First-principles data

At the r2SCAN level, VReMn (space group I4mm) shows a heat of formation of -0.17 eV per atom.
According to r2SCAN, CaCu₂Sn (space group Fm3̄m) has a heat of formation of -0.21 eV per atom.
At the r2SCAN+rVV10 level, Eu8Cl15F (space group P21/m) shows a heat of formation of -2.92 eV per atom.
At the r2SCAN+rVV10 level, WO2Br2 (space group Fmm2) shows a heat of formation of -1.56 eV per atom. In experiments on WO2Br2 (phase not stated), the formation enthalpy is -170.3 kcal/mol (298 K).
According to r2SCAN+rVV10, Na₆(SO₄)₂S (space group Fm3̄m) has a heat of formation of -1.84 eV per atom.
At the r2SCAN level, Ca₃SbN (space group Pm3̄m) shows a heat of formation of -1.30 eV per atom.
According to vdW-DF3-opt2, RaPtO₃ (space group P6₃mc) has a heat of formation of -1.66 eV per atom.
At the r2SCAN+U level, CrV(BO₃)₂ (space group R3̄) shows a heat of formation of -2.60 eV per atom.
According to r2SCAN+rVV10, Rb₃Sn₂I₉ (space group P3m1) has a heat of formation of -0.99 eV per atom.
According to r2SCAN, RbCr₅Se₈ (space group P2/m) has a heat of formation of -0.92 eV per atom.
At the r2SCAN level, LiGaSi2O6 (space group Pma2) shows a heat of formation of -2.69 eV per atom.
At the r2SCAN level, KIrIn₄ (space group P4/nbm) (without spin polarization) shows a heat of formation of -0.13 eV per atom.
At the r2SCAN+rVV10 level, CsH (space group Pm3̄m) shows a heat of formation of -0.30 eV per atom. In experiments on CsH (Fm-3m), the formation enthalpy is -13 kcal/mol, or -0.282 eV/atom.
At the r2SCAN+U level, CdFeO₃ (space group Pnma) shows a heat of formation of -1.31 eV per atom.
According to r2SCAN, ZnMn₂Se₄ (space group Fd3̄m) has a heat of formation of -0.77 eV per atom.
According to r2SCAN, RbCuS (space group P4₂/m) has a heat of formation of -0.75 eV per atom.
According to r2SCAN, NbVB (space group Cmcm) has a heat of formation of -0.55 eV per atom.
According to r2SCAN, SbB₃S₆ (space group R3) has a heat of formation of -0.42 eV per atom.
At the r2SCAN+U level, BaSr₃MnO₅ (space group Pmmn) shows a heat of formation of -2.76 eV per atom.
According to r2SCAN, PbMg(CO3)2 (space group R-3c) has a heat of formation of -1.85 eV per atom.
At the PBE level, Na4CO4 (space group I-42m) shows a heat of formation of -1.41 eV per atom.
At the r2SCAN+U+rVV10 level, monoclinic MnGeO₃ shows a heat of formation of -1.99 eV per atom.
According to r2SCAN, TlLa2CuSe4 (space group Cmcm) has a heat of formation of -1.60 eV per atom.
At the r2SCAN level, LuNi₄B (space group P6/mmm) shows a heat of formation of -0.48 eV per atom.